Computed values

DFT (r2SCAN) gives an O atom (bonded to 3 In and 1 Ga; 3.45 Å from the defect) at an O vacancy (charge +2; the missing O was bonded to 1 In, 2 Ga and 1 Zn; nearest metals In at 1.9 Å, Ga at 2.2 Å, Zn at 2.2 Å, Ga at 2.3 Å and Zn at 2.9 Å) in a-InGaZnO (In:Ga:Zn = 2:1:1) (remark: not checked against measurements; a learned potential made the glass; without the cell's charged background, about 0.2 eV higher per unit of positive charge; with the core hole its sign may differ) an O 1s binding energy shift in the initial-state approximation, relative to the O mean in the pristine film of 1.19 eV and an O 1s BE shift (initial state only, same atom, defective minus pristine) of 0.10 eV.
DFT (r2SCAN) gives an O atom (bonded to 3 Ga; 3.43 Å from the defect) at an O vacancy (charge 0; the missing O was bonded to 1 In and 2 Ga; nearest metals Ga at 1.5 Å, In at 1.9 Å, Ga at 2.4 Å, In at 3.2 Å and Ga at 3.6 Å) in amorphous InGaO_x (In/Ga = 1/2) (remark: not checked against measurements; a learned potential made the glass; with the core hole its sign may differ) an O 1s binding energy shift in the initial-state approximation, relative to the O mean in the pristine film of 0.54 eV and an O 1s BE shift (initial state only, same atom, defective minus pristine) of -0.01 eV.
DFT (r2SCAN) gives an O atom (bonded to 3 In; 2.80 Å from the defect) at an O vacancy (charge +2; the missing O was bonded to 1 In and 2 Ga; nearest metals In at 2.4 Å, Ga at 2.9 Å, In at 3.3 Å, Ga at 3.4 Å and Ga at 3.5 Å) in amorphous In-Ga oxide (In:Ga = 1:1) (remark: not checked against measurements; a learned potential made the glass; includes a lasting rearrangement of the glass; without the cell's charged background, about 0.2 eV higher per unit of positive charge; with the core hole its sign may differ) an O 1s binding energy shift in the initial-state approximation, relative to the O mean in the pristine film of -0.15 eV and an O 1s BE shift (initial state only, same atom, defective minus pristine) of 0.24 eV.
DFT (r2SCAN) gives an O atom (bonded to 1 Ga and 2 Zn; 2.54 Å from the defect) at an O vacancy holding one H (charge +1; as H on metal; the missing O was bonded to 2 Ga and 1 Zn; nearest metals Ga at 1.8 Å, Ga at 1.8 Å, Zn at 2.6 Å, Zn at 3.2 Å and Ga at 3.4 Å) in a-InGaZnO (In:Ga:Zn = 1:3:6) (remark: not checked against measurements; a learned potential made the glass; without the cell's charged background, about 0.2 eV higher per unit of positive charge; with the core hole its sign may differ) an O 1s binding energy shift in the initial-state approximation, relative to the O mean in the pristine film of -0.20 eV and an O 1s BE shift (initial state only, same atom, defective minus pristine) of 0.29 eV.
DFT (r2SCAN) gives an O atom (bonded to 2 In and 2 Zn; to 2 In and 1 Zn without the defect; 2.64 Å from the defect) at an O vacancy holding two H (charge 0; as two H on metals; the missing O was bonded to 4 In; nearest metals In at 2.2 Å, In at 2.3 Å, In at 2.4 Å, In at 2.8 Å and Zn at 3.0 Å) in a-InGaZnO (In:Ga:Zn = 2:1:3) (remark: not checked against measurements; a learned potential made the glass; with the core hole its sign may differ) an O 1s binding energy shift in the initial-state approximation, relative to the O mean in the pristine film of -0.06 eV and an O 1s BE shift (initial state only, same atom, defective minus pristine) of 0.39 eV.
DFT (r2SCAN) gives an O atom (bonded to 2 Ga and 1 Zn; 3.33 Å from the defect) at an O vacancy with one H 2.3 Å away (charge +1; as H on metal; the missing O was bonded to 1 In, 1 Ga and 1 Zn; the metals nearest to the vacant site are In at 2.1 Å, Zn at 2.4 Å, Ga at 3.3 Å, In at 3.5 Å and Zn at 3.7 Å) in low-density non-crystalline InGaZnO₄ (mass density 5.24 g/cm³) (remark: not checked against measurements; a learned potential made the glass; includes a lasting rearrangement of the glass; without the cell's charged background, about 0.2 eV higher per unit of positive charge; with the core hole its sign may differ) an O 1s binding energy shift in the initial-state approximation, relative to the O mean in the pristine film of 0.47 eV and an O 1s BE shift (initial state only, same atom, defective minus pristine) of 0.06 eV.
DFT (r2SCAN) gives an O atom (bonded to 2 Ga and 1 Zn; 2.72 Å from the defect) at interstitial H (charge +1; as a hydroxyl; nearest metals Ga at 2.5 Å, Ga at 2.6 Å, Ga at 2.7 Å, Zn at 2.9 Å and Ga at 2.9 Å) in amorphous GaZnO_x (Ga/Zn = 2/1) (remark: not checked against measurements; a learned potential made the glass; includes a lasting rearrangement of the glass; without the cell's charged background, about 0.2 eV higher per unit of positive charge; with the core hole its sign may differ) an O 1s binding energy shift in the initial-state approximation, relative to the O mean in the pristine film of 0.01 eV and an O 1s BE shift (initial state only, same atom, defective minus pristine) of 0.11 eV.
DFT (r2SCAN) predicts that an O atom (bonded to 3 In; to 3 In and 1 Ga without the defect; 1.87 Å from the defect) at an O vacancy (charge +2; the missing O was bonded to 2 In and 2 Ga; nearest metals In at 1.8 Å, Ga at 2.1 Å, In at 2.2 Å, Ga at 2.6 Å and Ga at 3.4 Å) in amorphous InGaO_x (In/Ga = 2/1) (remark: not checked against measurements; a learned potential made the glass; includes a lasting rearrangement of the glass; without the cell's charged background, about 0.2 eV higher per unit of positive charge; with the core hole its sign may differ) has an O 1s binding energy shift in the initial-state approximation, relative to the O mean in the pristine film of -0.44 eV and an O 1s BE shift (initial state only, same atom, defective minus pristine) of -0.38 eV.
DFT (r2SCAN) gives an O atom (bonded to 1 Ga and 3 Zn; 2.78 Å from the defect) at an O vacancy (charge +2; the missing O was bonded to 2 Ga and 2 Zn; nearest metals Ga at 1.9 Å, Zn at 2.2 Å, Zn at 2.3 Å, Ga at 3.3 Å and Zn at 3.6 Å) in amorphous GaZnO_x (Ga/Zn = 1/1) (remark: not checked against measurements; a learned potential made the glass; includes a lasting rearrangement of the glass; without the cell's charged background, about 0.2 eV higher per unit of positive charge; with the core hole its sign may differ) an O 1s binding energy shift in the initial-state approximation, relative to the O mean in the pristine film of 0.02 eV and an O 1s BE shift (initial state only, same atom, defective minus pristine) of -0.10 eV.
DFT (r2SCAN) gives an O atom (bonded to 2 In and 1 Ga; 2.89 Å from the defect) at an O vacancy with one H 3.8 Å away (charge -1; as H on metal; the missing O was bonded to 1 Ga and 2 Zn; the metals nearest to the vacant site are In at 1.6 Å, In at 1.8 Å, Zn at 1.9 Å, Zn at 3.5 Å and In at 3.6 Å) in a-InGaZnO (In:Ga:Zn = 5:1:3) (remark: not checked against measurements; a learned potential made the glass; it may ionize in a larger cell; metals trap two of the electrons, and in HSE06 such forms are almost never as stable as charge +1; without the cell's charged background, about 0.2 eV higher per unit of positive charge; with the core hole its sign may differ) an O 1s binding energy shift in the initial-state approximation, relative to the O mean in the pristine film of 0.10 eV and an O 1s BE shift (initial state only, same atom, defective minus pristine) of -0.04 eV.
DFT (r2SCAN) gives an O atom (bonded to 1 In and 2 Ga; 2.83 Å from the defect) at an O vacancy holding one H (charge -1; as H on metal; the missing O was bonded to 3 In and 1 Zn; nearest metals In at 2.0 Å, Zn at 2.2 Å, In at 2.3 Å, In at 2.3 Å and Ga at 3.0 Å) in a-InGaZnO (In:Ga:Zn = 3:1:1) (remark: not checked against measurements; a learned potential made the glass; it may ionize in a larger cell; metals trap two of the electrons, and in HSE06 such forms are almost never as stable as charge +1; includes a lasting rearrangement of the glass; without the cell's charged background, about 0.2 eV higher per unit of positive charge; with the core hole its sign may differ) an O 1s binding energy shift in the initial-state approximation, relative to the O mean in the pristine film of 0.01 eV and an O 1s BE shift (initial state only, same atom, defective minus pristine) of 0.31 eV.
DFT (r2SCAN) gives an O atom (bonded to 1 In and 2 Ga; 2.77 Å from the defect) at an O vacancy (charge +2; the missing O was bonded to 1 In and 2 Ga; nearest metals Ga at 2.5 Å, In at 2.7 Å, In at 3.4 Å, Ga at 3.6 Å and Ga at 3.7 Å) in amorphous InGaO_x (In/Ga = 1/5) (remark: not checked against measurements; a learned potential made the glass; includes a lasting rearrangement of the glass; without the cell's charged background, about 0.2 eV higher per unit of positive charge; with the core hole its sign may differ) an O 1s binding energy shift in the initial-state approximation, relative to the O mean in the pristine film of -0.46 eV and an O 1s BE shift (initial state only, same atom, defective minus pristine) of -0.27 eV.